First-principles data

We ran r2SCAN on Ba₃N₉U₄ (space group #166) and found that its NN U–N separation is 2.18 angstrom and its NN Ba–N separation is 2.86 angstrom. When Ce₂N₃Rh (space group #71) is calculated with r2SCAN, the NN Rh–N separation is 1.96 angstrom and the NN Ce–N separation is 2.27 angstrom. We ran r2SCAN+rVV10 on Br₆KTcTl (space group #163) and found that its NN Tc–Br separation is 2.52 angstrom, its NN K–Br separation is 3.24 angstrom and its NN Tl–Br separation is 3.26 angstrom. We ran r2SCAN on CeYPt2 (space group Amm2) and found that its NN Ce–Pt separation is 2.90 angstrom and its NN Y–Pt separation is 2.92 angstrom. We ran r2SCAN on CoLa₆Pt₂Rh (space group #146) and found that its NN La–Co separation is 2.84 angstrom, its NN La–Pt separation is 2.93 angstrom and its NN La–Rh separation is 2.94 angstrom. We ran r2SCAN on Co₃Si₂Y (space group #191) and found that its NN Co–Si separation is 2.29 angstrom and its NN Y–Si separation is 2.98 angstrom. When GaHfPt₂ (space group #225) is calculated with r2SCAN, the NN Pt–Ga separation is 2.78 angstrom and the NN Pt–Hf separation is 2.78 angstrom. We ran r2SCAN on AlNiPdZn (space group #99) and found that its NN Ni–Al separation is 2.47 angstrom, its NN Ni–Zn separation is 2.50 angstrom and its NN Pd–Al separation is 2.60 angstrom. We ran r2SCAN on CsCu₂F₅ (space group #14) and found that its NN Cu–F separation is 1.86 angstrom and its NN Cs–F separation is 2.96 angstrom. We ran r2SCAN+U on Ba2CaCoV2F14 (space group C2/c) and found that its NN V–F separation is 1.90 angstrom, its NN Co–F separation is 1.99 angstrom, its NN Ca–F separation is 2.23 angstrom and its NN Ba–F separation is 2.66 angstrom. When AuClCs₄H₂ (space group #10) is calculated with r2SCAN+rVV10, the NN Cs–H separation is 3.17 angstrom, the NN Cs–Cl separation is 3.45 angstrom and the NN Cs–Au separation is 3.50 angstrom. When CrMnRuGe (space group F-43m) is calculated with r2SCAN, the NN Cr–Mn separation is 2.60 angstrom, the NN Mn–Ru separation is 2.60 angstrom and the NN Ru–Ge separation is 2.60 angstrom.